First-principles data

Compound & Symmetry & Method & Modulus of elasticity in shear [GPa] & Young modulus [GPa] & Poisson's ratio & Volumetric mass density [g cm⁻³] & Incompressibility K [GPa] & Universal anisotropy index A^U \\
\hline
tetragonal HfTaVO$_6$ & P4$_2$nm & r²SCAN+U & 94.5 & 249 & 0.32 & 8.06 & 227 & 1.6 \\